Computed values

| formula | symmetry | case | functional | remark | result |
|---|---|---|---|---|---|
| VSn | P6/mmm | -1% (10-10) biaxial strain | vdW-DF | - | density of states within about 0.2 eV of the Fermi energy 0.818 states/eV per atom |
| 1T''-VTe2 | - | +2% biaxial strain parallel to (010), zero out-of-plane strain | vdW-DF-cx | - | density of states within about 0.2 eV of the Fermi energy 0.659 states/eV per atom |
| Pd4Cu3Ag2 | Immm | - | DFT-r2SCAN | - | density of states within about 0.2 eV of the Fermi energy 0.426 states/eV per atom |
| YPt2Ni | P4/mmm | - | r²SCAN+SOC | - | density of states within about 0.2 eV of the Fermi energy 0.612 states/eV per atom; maximum spin magnetic moment on a single atom 0.482 Bohr magnetons; maximum absolute site-resolved orbital moment m_orb 0.024 Bohr magnetons |
| Cu2ZnGaTe4 | I-4 | - | HSEsol | - | density of states within about 0.2 eV of the Fermi energy 0.381 states/eV per atom |
| Sr2PtCoSi2 | P-4m2 | -0.8% biaxial strain in the (001) plane | SCAN | - | density of states within about 0.2 eV of the Fermi energy 0.352 states/eV per atom |
| CrRu2Pt6 | C2/m | - | r²SCAN+rVV10 | not the ground state; doubtful | density of states within about 0.2 eV of the Fermi energy 1.089 states/eV per atom; spin polarisation near the Fermi level 11.25 %; maximum spin magnetic moment on a single atom 3.009 Bohr magnetons |
| Hf2RhAu3 | P4mm | - | DFT-r2SCAN | - | density of states within about 0.2 eV of the Fermi energy 0.413 states/eV per atom |
| WReSe4 | - | ultrathin sheet | DFT (LDA) | - | density of states within about 0.2 eV of the Fermi energy 0.370 states/eV per atom |
| Sc4Rh3Cu | P4/mmm | - | MS2 | - | density of states within about 0.2 eV of the Fermi energy 0.448 states/eV per atom |
| IrCu7 | P4/mmm | strained +3.6% in shear between [100] and [001] | DFT-PBEsol | - | density of states within about 0.2 eV of the Fermi energy 0.468 states/eV per atom; total energy per atom referenced to zero strain 4.787 meV/atom; stress in shear 3.612 GPa |
| TiRh3 | Pm-3m | +5.4% shear strain between [110] and [001] | HSE03 | - | density of states within about 0.2 eV of the Fermi energy 0.644 states/eV per atom; Fermi-surface average of vF 5.371 10⁵ m/s |
| Hf2Co | I4/mcm | - | SCAN | - | density of states within about 0.2 eV of the Fermi energy 0.949 states/eV per atom |
| Sc2IrAgAl4 | Amm2 | - | WC | - | density of states within about 0.2 eV of the Fermi energy 0.450 states/eV per atom |
| Hg2Sn2STe3 | Pmmm | - | DFT-HSE06 | - | density of states within about 0.2 eV of the Fermi energy 0.249 states/eV per atom |
| Nb2SnSe6 | C2/m | - | DFT-HSE06 | - | density of states within about 0.2 eV of the Fermi energy 0.367 states/eV per atom |
| AuAgNi2In | R3m | - | DFT-PBEsol | - | density of states within about 0.2 eV of the Fermi energy 0.893 states/eV per atom |
| V4WIn3 | P4/mmm | - | DFT-r2SCAN | doubtful | density of states within about 0.2 eV of the Fermi energy 0.845 states/eV per atom; spin polarisation near the Fermi level 43.21 %; maximum spin magnetic moment on a single atom 2.434 Bohr magnetons |
| WNi2 | Cmcm | +2% biaxial strain in the (001) plane | MS-PBEl | - | density of states within about 0.2 eV of the Fermi energy 0.735 states/eV per atom |
| AuPd4In | Cmmm | - | AM05 | - | density of states within about 0.2 eV of the Fermi energy 0.448 states/eV per atom |
| LaYMgAl | P4mm | - | r²SCAN-L | doubtful: the cell isn't fully relaxed | density of states within about 0.2 eV of the Fermi energy 0.722 states/eV per atom; Fermi-surface average of vF 2.414 10⁵ m/s |
| Sn2Cd3SeTe4 | I4mm | - | DFT-r2SCAN | - | density of states within about 0.2 eV of the Fermi energy 0.170 states/eV per atom |
| BaScIrO6 | P312 | - | revTPSS | - | density of states within about 0.2 eV of the Fermi energy 0.550 states/eV per atom; spin polarisation near the Fermi level 93.58 %; maximum spin magnetic moment on a single atom 1.025 Bohr magnetons |
| Ti2SnSe6 | P-31m | - | rev-vdW-DF2 | - | density of states within about 0.2 eV of the Fermi energy 0.404 states/eV per atom; isotropic shear modulus μ (Hill approximation) 16.96 GPa; aggregate Young's modulus Y (VRH) 44.04 GPa; elastic stiffness coefficient c11 84.69 GPa; elastic stiffness coefficient c12 33.60 GPa; elastic stiffness coefficient c13 24.04 GPa |